First-principles data

r²SCAN molecular dynamics gives the recoil ejection of SiF3 from the surface of Si(100)-(2×1), with one H on each dimer atom, then modified (added HF: 3.4 per nm²) (kick along the outward normal to the group SiF3 as a whole, which has 1 Si-Si bond to the surface and whose Si lies 1.08 Å below the highest atom, 1.18 nm² cell at 0 K, one trajectory after a recoil of 4.776 eV) a max atomic displacement (slab atoms, at the time of SiF₃ escape) of 0.96 angstrom.